2H-MoS2 (P63/mmc) with As on 2.08% of the S sites (7.7×10²⁰ cm⁻³), bulk layered crystal, periodic array of neutral dopants, at the undoped r2SCAN+rVV10 lattice, no spin-orbit coupling; r2SCAN on r2SCAN+rVV10 geometries (remark: the same calculation in HSE06 missed its lab check); computed bandgap shift upon doping, measured between the host-like band edges: -0.059 eV
InGaZnO4 (R3m) with W on 25% of the In sites (3.1×10²¹ cm⁻³), crystal with Ga and Zn in separate layers, periodic array of neutral dopants, at the undoped r2SCAN lattice, no spin-orbit coupling; HSE06 on r2SCAN geometries (remark: this method missed its lab check; dopant states pin the Fermi level, so the carrier count is an estimate); computed bandgap shift upon doping, measured between the host-like band edges: 0.298 eV
Te-doped Ge (Fd-3m, 6.8×10²⁰ cm⁻³, 1.56 at.% substitutional Te), periodic dopants in the neutral charge state, undoped r2SCAN lattice vectors, spin-orbit effects omitted, bottom of the conduction band taken at L; HSE06 on r2SCAN geometries (remark: this method missed its lab check; the band edge that is followed isn't the host's outermost in this method); computed bandgap shift upon doping, measured between the host-like band edges: -0.049 eV
H-substituted InGaZnO4 (R3m, 6.25% of the O sublattice, 3.1×10²¹ cm⁻³), crystal with Ga and Zn in separate layers, periodic array of neutral dopants, site beside 1 Ga and 3 Zn, at the undoped r2SCAN lattice, no spin-orbit coupling; HSE06 on r2SCAN geometries (remark: this method missed its lab check); computed bandgap shift upon doping, measured between the host-like band edges: 0.348 eV
SiGe (F-43m) with Bi on 6.25% of the Si sites (1.5×10²¹ cm⁻³), ordered alloy, periodic array of neutral dopants, at the undoped r2SCAN lattice, no spin-orbit coupling; LAK on r2SCAN geometries (remark: the same calculation in HSE06 missed its lab check); computed bandgap shift upon doping, measured between the host-like band edges: -0.123 eV
silicon (space group Fd-3m) with a substitutional arsenic concentration of 1.5×10²¹ atoms/cm³ (3.12 at.%), periodic charge-neutral doping, pristine r2SCAN lattice constants, SOC not included; DFT-r2SCAN (remark: the same calculation in HSE06 missed its lab check); computed bandgap shift upon doping, measured between the host-like band edges: -0.010 eV
F-43m GaAs with [Zn_Ga] = 1.4×10²¹ cm⁻³ (6.25% of Ga sites), periodic charge-neutral doping, pristine r2SCAN lattice constants, SOC not included; HSE06 on r2SCAN geometries (remark: this method missed its lab check); computed bandgap shift upon doping, measured between the host-like band edges: -0.020 eV
silicon (space group Fd-3m) with a substitutional indium concentration of 1.5×10²¹ atoms/cm³ (3.12 at.%), periodic charge-neutral doping, pristine r2SCAN lattice constants, SOC not included; HSE06 on r2SCAN geometries (remark: this method missed its lab check); computed bandgap shift upon doping, measured between the host-like band edges: -0.234 eV